With r2SCAN, we obtain for LaMo2Si2C (P4/mmm) a ρ(300 K) for 8 nm × 8 nm wire from r2SCAN of 64.3 uOhm cm.